Relaxed structures from a DFT study of interstitial Be at the In core of the 30° Shockley partial in InP (F-43m)

They can include metastable forms and reference structures, such as a clean host or a free molecule. Learned potentials proposed many of the starting structures, and made any amorphous part.

The defect in the perfect supercell (BeIn288P288, net moment 0.8 μB), relaxed in r2SCAN:
577
Lattice="21.7031 -20.4618 0 21.7031 20.4618 0 0 0 16.707" pbc="T T T"
P 21.699 -17.909 0.001
In 24.11 -17.056 0
P 16.879 -14.491 0
P 24.11 -14.498 -0.001
In 19.29 -13.64 0
P 12.057 -11.08 0.001
P 19.289 -11.083 0
In 14.468 -10.228 0
P 14.468 -7.671 0
In 9.646 -6.818 0.001
In 16.879 -6.819 -0.001
P 9.646 -4.26 0.001
P 16.88 -4.262 -0.001
P 38.559 -4.287 0.003
In 4.824 -3.408 0.001
In 12.057 -3.408 0
P 19.294 -0.855 -0.001
P 40.987 -0.864 0.001
P 4.825 -0.849 0.001
P 12.057 -0.849 0.001
In 7.237 0.006 0.001
In 14.469 0.001 0.001
P 7.242 2.568 0.001
P 14.47 2.563 0.003
P 21.707 2.555 0
P 36.172 2.563 0
In 9.654 3.426 0.001
In 16.887 3.399 0.001
In 24.118 3.409 -0.002
In 31.348 3.416 -0.001
In 38.584 3.415 0
P 9.661 5.999 0.002
P 16.891 5.961 0.002
P 24.119 5.967 0.001
P 31.35 5.972 0
In 19.305 6.812 0.002
In 26.531 6.821 0
In 33.761 6.825 0
In 12.075 6.861 0.035
P 19.303 9.372 0.003
P 26.53 9.379 0.001
P 12.063 9.567 0.007
In 21.717 10.229 0.002
In 28.941 10.234 0.001
P 14.291 12.722 0.007
P 21.7 12.787 0.004
P 28.938 12.791 0.001
In 16.848 13.61 0.035
In 24.115 13.642 0.002
P 24.114 16.199 0.002
In 19.28 17.038 0.002
In 21.698 20.456 0.001
Be 34.008 -8.702 0.427
P 32.649 -7.739 1.931
In 20.499 -17.049 2.089
P 20.496 -14.492 2.088
P 27.717 -14.505 2.089
In 15.674 -13.638 2.089
In 22.906 -13.642 2.088
P 15.673 -11.081 2.089
P 22.904 -11.084 2.087
P 30.07 -11.112 2.09
In 10.853 -10.228 2.089
In 18.084 -10.229 2.088
In 25.312 -10.23 2.086
P 10.851 -7.67 2.089
P 18.084 -7.672 2.087
P 25.316 -7.674 2.084
In 13.262 -6.818 2.088
In 20.495 -6.821 2.086
In 27.721 -6.815 2.083
P 6.028 -4.261 2.089
P 13.262 -4.26 2.088
P 20.497 -4.264 2.086
P 27.729 -4.261 2.08
P 34.969 -4.184 2.09
In 8.44 -3.408 2.089
In 15.674 -3.41 2.087
In 22.907 -3.41 2.084
In 30.134 -3.402 2.083
In 37.404 -3.382 2.095
P 1.202 -0.855 2.089
P 15.675 -0.851 2.088
P 22.91 -0.854 2.086
P 8.44 -0.849 2.089
P 30.143 -0.849 2.084
P 37.383 -0.834 2.089
In 3.614 -0.005 2.089
In 10.851 0.002 2.088
In 18.088 -0.005 2.088
In 25.319 0.001 2.084
In 32.551 0.009 2.086
In 39.798 0.01 2.09
P 3.611 2.553 2.089
P 10.852 2.564 2.09
P 18.091 2.554 2.09
P 25.322 2.558 2.087
P 32.555 2.564 2.087
P 39.79 2.564 2.089
In 6.022 3.398 2.089
In 13.264 3.408 2.091
In 20.503 3.405 2.089
In 27.733 3.412 2.086
In 34.966 3.416 2.089
P 13.275 5.977 2.108
P 20.505 5.964 2.091
P 27.734 5.969 2.088
P 34.966 5.972 2.089
In 8.422 6.786 2.095
In 15.7 6.785 2.105
In 22.917 6.818 2.09
In 30.145 6.824 2.089
P 15.717 9.349 2.124
P 22.916 9.376 2.091
P 30.145 9.381 2.089
In 18.129 10.219 2.106
In 25.327 10.232 2.09
P 18.082 12.774 2.109
P 25.32 12.789 2.09
In 20.501 13.64 2.092
In 27.733 13.643 2.089
P 20.492 16.196 2.09
In 22.907 17.05 2.089
In 35.036 -6.695 2.21
In 10.757 10.123 2.209
P 28.963 -7.678 4.149
P 31.362 -4.286 4.149
P 21.702 -17.904 4.178
In 24.113 -17.054 4.178
P 16.879 -14.49 4.177
P 24.11 -14.496 4.178
In 19.29 -13.639 4.177
In 26.519 -13.647 4.181
P 12.057 -11.08 4.177
P 19.289 -11.082 4.176
P 26.508 -11.088 4.179
In 14.468 -10.228 4.177
In 21.699 -10.23 4.175
In 28.907 -10.233 4.198
P 14.467 -7.671 4.177
P 21.701 -7.673 4.174
In 9.646 -6.819 4.177
In 16.878 -6.819 4.175
In 24.11 -6.82 4.173
In 31.39 -6.85 4.152
P 9.645 -4.261 4.177
P 16.879 -4.262 4.176
P 24.113 -4.263 4.171
P 38.588 -4.257 4.183
In 4.823 -3.411 4.178
In 12.056 -3.409 4.177
In 19.29 -3.412 4.174
In 26.521 -3.407 4.17
In 33.752 -3.381 4.198
P 4.821 -0.853 4.178
P 12.057 -0.85 4.177
P 19.293 -0.854 4.176
P 26.526 -0.851 4.172
P 33.759 -0.833 4.179
P 40.996 -0.85 4.179
In 0.003 0.001 4.179
In 7.233 -0.004 4.179
In 14.469 -0.003 4.178
In 21.703 -0.002 4.174
In 28.936 0.004 4.173
In 36.175 0.01 4.181
P 7.232 2.555 4.178
P 14.471 2.557 4.18
P 21.706 2.555 4.177
P 28.939 2.56 4.174
P 36.172 2.564 4.178
In 9.643 3.4 4.182
In 16.887 3.395 4.183
In 24.117 3.409 4.175
In 31.348 3.416 4.176
In 38.584 3.415 4.178
P 9.643 5.961 4.183
P 16.896 5.954 4.194
P 24.119 5.967 4.178
P 31.35 5.972 4.177
In 12.06 6.785 4.206
In 19.308 6.81 4.184
In 26.53 6.822 4.177
In 33.761 6.825 4.177
P 12.071 9.349 4.225
P 19.311 9.368 4.194
P 26.529 9.379 4.178
In 14.474 10.228 4.18
In 21.721 10.23 4.184
In 28.941 10.234 4.178
P 14.501 12.787 4.225
P 21.706 12.787 4.181
P 28.937 12.791 4.178
In 24.119 13.642 4.179
In 16.915 13.651 4.206
P 24.113 16.199 4.178
In 19.301 17.057 4.182
In 27.742 -6.821 6.244
In 30.147 -3.421 6.244
In 20.497 -17.05 6.266
P 20.495 -14.493 6.266
P 27.728 -14.497 6.267
In 15.674 -13.637 6.266
In 22.905 -13.642 6.266
P 15.673 -11.081 6.265
P 22.901 -11.084 6.265
P 30.139 -11.089 6.267
In 10.853 -10.228 6.266
In 18.083 -10.229 6.265
In 25.308 -10.23 6.268
P 10.85 -7.671 6.266
P 18.083 -7.672 6.264
P 25.329 -7.673 6.253
P 32.574 -7.687 6.256
In 13.262 -6.819 6.265
In 20.494 -6.821 6.262
In 34.974 -6.809 6.299
P 6.028 -4.262 6.266
P 13.262 -4.261 6.265
P 20.496 -4.264 6.262
P 27.735 -4.265 6.251
P 34.97 -4.256 6.267
In 8.44 -3.411 6.266
In 15.673 -3.412 6.265
In 22.906 -3.41 6.26
In 37.383 -3.401 6.272
P 1.206 -0.852 6.267
P 8.439 -0.853 6.267
P 15.675 -0.854 6.266
P 22.909 -0.854 6.262
P 30.146 -0.861 6.253
P 37.379 -0.847 6.267
In 3.618 -0.001 6.267
In 10.851 -0.005 6.267
In 18.087 -0.007 6.266
In 25.319 0.001 6.26
In 32.55 0.012 6.268
In 39.792 0.005 6.268
P 3.615 2.557 6.266
P 10.852 2.554 6.269
P 18.092 2.551 6.27
P 25.322 2.558 6.263
P 32.554 2.566 6.266
P 39.789 2.561 6.266
In 6.026 3.406 6.267
In 13.266 3.394 6.274
In 20.503 3.404 6.267
In 27.733 3.413 6.262
In 34.966 3.416 6.266
P 13.273 5.954 6.286
P 20.507 5.962 6.272
P 27.734 5.97 6.265
P 34.966 5.972 6.266
In 8.434 6.812 6.272
In 15.681 6.813 6.272
In 22.918 6.818 6.268
In 30.145 6.825 6.265
P 15.68 9.375 6.264
P 22.918 9.376 6.271
P 30.145 9.381 6.266
In 10.844 10.22 6.299
In 18.096 10.228 6.272
In 25.329 10.232 6.268
P 18.103 12.785 6.286
P 25.323 12.789 6.268
In 20.514 13.643 6.274
In 27.734 13.642 6.267
P 20.501 16.2 6.269
In 22.914 17.053 6.268
P 21.703 -7.673 8.347
P 28.937 -7.674 8.338
In 24.113 -6.82 8.34
In 31.343 -6.817 8.334
P 24.115 -4.264 8.345
P 31.35 -4.262 8.338
In 26.524 -3.41 8.34
P 26.527 -0.853 8.345
In 28.937 0 8.341
P 28.939 2.558 8.348
P 21.702 -17.903 8.355
In 24.113 -17.052 8.355
P 16.879 -14.491 8.354
P 24.111 -14.495 8.354
In 19.29 -13.64 8.354
In 26.521 -13.643 8.355
P 12.057 -11.08 8.354
P 19.287 -11.083 8.353
P 26.52 -11.085 8.351
In 14.468 -10.228 8.354
In 21.696 -10.23 8.353
In 28.928 -10.231 8.353
P 14.467 -7.67 8.354
In 9.646 -6.819 8.355
In 16.878 -6.819 8.353
P 9.645 -4.262 8.355
P 16.878 -4.262 8.354
P 38.587 -4.26 8.357
In 4.825 -3.41 8.355
In 12.056 -3.412 8.355
In 19.291 -3.414 8.351
In 33.757 -3.4 8.353
P 4.822 -0.853 8.355
P 12.057 -0.853 8.355
P 19.294 -0.857 8.353
P 40.996 -0.851 8.355
P 33.76 -0.846 8.352
In 0.002 0.002 8.355
In 7.234 -0.002 8.355
In 14.47 -0.007 8.357
In 21.704 -0.004 8.351
In 36.172 0.007 8.355
P 7.233 2.556 8.355
P 14.473 2.552 8.361
P 21.708 2.554 8.354
P 36.172 2.562 8.354
In 9.644 3.404 8.357
In 16.884 3.404 8.356
In 24.118 3.409 8.352
In 31.347 3.418 8.353
In 38.584 3.414 8.355
P 9.645 5.964 8.357
P 16.887 5.964 8.358
P 24.121 5.966 8.355
P 31.349 5.973 8.354
In 12.056 6.809 8.366
In 19.299 6.816 8.357
In 26.531 6.822 8.354
In 33.761 6.825 8.354
P 12.066 9.368 8.366
P 19.298 9.374 8.358
P 26.532 9.379 8.355
In 14.474 10.228 8.354
In 21.711 10.23 8.356
In 28.942 10.234 8.355
P 14.481 12.785 8.366
P 21.711 12.787 8.362
P 28.937 12.791 8.356
In 16.891 13.647 8.366
In 24.123 13.642 8.358
P 24.116 16.199 8.356
In 19.297 17.055 8.357
In 20.497 -17.05 10.443
P 20.495 -14.494 10.442
P 27.729 -14.495 10.442
In 15.674 -13.638 10.443
In 22.905 -13.642 10.442
P 15.672 -11.081 10.442
P 22.903 -11.085 10.44
P 30.139 -11.085 10.438
In 10.853 -10.228 10.443
In 18.083 -10.229 10.442
In 25.311 -10.231 10.437
In 32.545 -10.226 10.434
P 10.851 -7.67 10.444
P 18.085 -7.672 10.44
P 25.313 -7.674 10.431
P 32.552 -7.67 10.42
In 13.262 -6.819 10.443
In 20.496 -6.821 10.437
In 27.719 -6.817 10.421
In 34.959 -6.812 10.434
P 6.028 -4.262 10.445
P 13.262 -4.26 10.444
P 20.498 -4.264 10.439
P 27.729 -4.261 10.43
P 34.967 -4.258 10.438
In 8.44 -3.411 10.444
In 15.673 -3.41 10.444
In 22.908 -3.412 10.435
In 30.135 -3.4 10.421
In 37.379 -3.404 10.442
P 1.206 -0.852 10.443
P 8.439 -0.853 10.444
P 15.674 -0.851 10.448
P 22.911 -0.855 10.438
P 30.142 -0.845 10.431
P 37.378 -0.849 10.442
In 3.618 0 10.443
In 10.851 -0.003 10.444
In 18.088 -0.006 10.441
In 25.321 -0.001 10.435
In 32.551 0.01 10.437
In 39.791 0.004 10.443
P 3.616 2.557 10.443
P 10.852 2.556 10.444
P 18.091 2.552 10.441
P 25.323 2.556 10.44
P 32.554 2.565 10.44
P 39.788 2.56 10.443
In 6.026 3.408 10.443
In 13.264 3.402 10.448
In 20.503 3.405 10.442
In 27.734 3.411 10.437
In 34.966 3.416 10.442
P 20.505 5.963 10.443
P 27.735 5.968 10.441
P 34.966 5.972 10.442
In 8.435 6.818 10.442
In 15.678 6.813 10.443
In 22.916 6.818 10.443
In 30.145 6.825 10.442
P 15.683 9.373 10.438
P 22.917 9.376 10.442
P 30.145 9.381 10.444
In 18.095 10.23 10.444
In 25.328 10.232 10.443
P 25.32 12.789 10.449
In 20.507 13.643 10.448
In 27.732 13.642 10.446
P 20.5 16.199 10.445
In 22.912 17.053 10.444
P 13.268 5.962 10.451
P 18.094 12.787 10.451
P 21.702 -17.904 12.531
In 24.113 -17.053 12.531
P 16.879 -14.492 12.531
P 24.112 -14.495 12.531
In 19.29 -13.64 12.53
In 26.521 -13.644 12.529
P 12.058 -11.08 12.531
P 19.288 -11.083 12.53
P 26.516 -11.085 12.526
In 14.468 -10.228 12.531
In 21.698 -10.231 12.528
In 28.919 -10.226 12.514
P 14.469 -7.671 12.531
P 21.699 -7.674 12.526
P 28.922 -7.67 12.51
In 9.646 -6.818 12.532
In 16.88 -6.82 12.529
In 24.107 -6.82 12.52
In 31.325 -6.804 12.49
P 9.646 -4.26 12.532
P 16.88 -4.262 12.531
P 24.113 -4.264 12.524
P 38.585 -4.26 12.53
P 31.341 -4.249 12.51
In 4.822 -3.41 12.533
In 12.057 -3.408 12.532
In 19.292 -3.413 12.528
In 26.521 -3.407 12.518
In 33.75 -3.394 12.514
P 4.822 -0.853 12.532
P 19.294 -0.855 12.529
P 26.526 -0.851 12.524
P 40.995 -0.851 12.531
P 12.057 -0.849 12.533
P 33.758 -0.842 12.526
In 0.001 0.001 12.531
In 7.233 -0.002 12.531
In 14.467 0.004 12.536
In 21.705 -0.003 12.527
In 28.935 0.006 12.521
In 36.172 0.006 12.529
P 7.233 2.557 12.531
P 14.467 2.566 12.542
P 21.707 2.555 12.53
P 28.939 2.562 12.527
P 36.172 2.561 12.531
In 9.643 3.406 12.53
In 16.886 3.396 12.529
In 24.119 3.408 12.528
In 31.349 3.417 12.528
In 38.583 3.413 12.531
P 9.644 5.967 12.53
P 16.892 5.955 12.523
P 24.12 5.966 12.53
P 31.35 5.972 12.53
In 12.054 6.812 12.531
In 19.303 6.813 12.531
In 26.531 6.821 12.53
In 33.761 6.825 12.531
P 12.059 9.373 12.515
P 19.309 9.372 12.523
P 26.53 9.378 12.532
In 14.462 10.236 12.509
In 21.719 10.231 12.53
In 28.941 10.234 12.532
P 14.476 12.79 12.515
P 21.697 12.788 12.543
P 28.938 12.791 12.533
In 16.889 13.647 12.531
In 24.112 13.642 12.537
P 24.112 16.199 12.534
In 19.295 17.055 12.531
In 20.496 -17.052 14.62
P 20.494 -14.495 14.619
P 27.729 -14.496 14.619
In 15.674 -13.638 14.619
In 22.905 -13.643 14.618
P 15.673 -11.081 14.619
P 22.902 -11.086 14.617
P 30.123 -11.088 14.606
In 10.853 -10.228 14.62
In 18.084 -10.229 14.618
In 25.309 -10.232 14.613
In 32.512 -10.212 14.552
P 10.852 -7.67 14.62
P 18.085 -7.672 14.618
P 25.311 -7.675 14.611
P 32.537 -7.66 14.586
In 13.263 -6.818 14.619
In 20.495 -6.821 14.616
In 27.714 -6.815 14.596
In 34.935 -6.786 14.551
P 6.029 -4.261 14.62
P 13.263 -4.26 14.62
P 20.497 -4.264 14.616
P 27.727 -4.259 14.608
P 34.964 -4.242 14.606
In 8.44 -3.408 14.62
In 15.674 -3.41 14.619
In 22.907 -3.411 14.613
In 30.131 -3.395 14.595
In 37.383 -3.402 14.615
P 1.203 -0.855 14.62
P 15.675 -0.851 14.621
P 22.91 -0.854 14.616
P 8.441 -0.848 14.62
P 30.141 -0.843 14.611
P 37.378 -0.849 14.619
In 3.615 -0.002 14.62
In 10.852 0.004 14.621
In 18.088 -0.005 14.618
In 25.32 0.001 14.613
In 32.552 0.011 14.613
In 39.791 0.003 14.62
P 3.615 2.556 14.62
P 10.852 2.566 14.621
P 18.091 2.553 14.619
P 25.323 2.557 14.617
P 32.555 2.565 14.617
P 39.788 2.559 14.62
In 6.026 3.406 14.62
In 13.259 3.425 14.63
In 20.503 3.404 14.618
In 27.733 3.412 14.616
In 34.967 3.416 14.618
P 13.259 5.998 14.637
P 20.505 5.963 14.62
P 27.735 5.969 14.619
P 34.966 5.972 14.619
In 8.434 6.814 14.615
In 15.691 6.785 14.611
In 22.917 6.818 14.619
In 30.145 6.824 14.619
P 15.718 9.349 14.56
P 22.916 9.376 14.62
P 30.145 9.381 14.62
In 18.126 10.229 14.611
In 25.327 10.231 14.62
P 18.057 12.783 14.638
P 25.321 12.789 14.622
In 20.483 13.64 14.631
In 27.733 13.643 14.621
P 20.491 16.196 14.622
In 22.906 17.05 14.622
In 31.3 -6.786 16.641
In 26.518 -13.646 16.705
P 26.515 -11.087 16.703
In 21.698 -10.231 16.705
In 28.917 -10.225 16.685
P 21.701 -7.674 16.704
P 28.915 -7.671 16.693
In 24.11 -6.819 16.701
P 24.113 -4.263 16.702
P 31.339 -4.241 16.693
In 19.291 -3.412 16.705
In 26.521 -3.407 16.698
In 33.748 -3.393 16.685
P 26.526 -0.851 16.702
P 33.759 -0.841 16.703
In 21.705 -0.003 16.704
In 28.935 0.004 16.702
In 36.173 0.008 16.705
P 28.939 2.56 16.705
In 14.624 10.122 16.688
